Within DFT-r2SCAN, triclinic MgHg$_{3}$As$_{16}$ [P$\bar{1}$] (temperature: 600, carriers: electrons, doping: 19) is found to have an electron mobility μ$_{e}$ at 600 K along the second-highest-mobility axis (AMSET) of 43 cm²/Vs, a relative contribution of polar optical phonons to electron scattering in the pure crystal at 600 K of 92 %, an inverse electron lifetime due to polar phonons in the impurity-free crystal at 600 K of 78.1 per ps, a μ$_{n}$ from AMSET at 600 K and 10¹⁹ electrons/cm³ of 47 cm²/Vs, a σ (AMSET, n$_{e}$ = 10¹⁹ cm⁻³, T = 600 K) of 76 S/cm and a peak n-type thermoelectric power factor S²σ at 600 K along the most favorable axis, from AMSET of 48.1 μW/(cm K²).